First-principles data

In2Se3-oct on BiITe / HSE06 with r²SCAN's spin-orbit shift / theoretical Eg(bottom layer) 1.17 eV / theoretical Eg(top layer) 1.50 eV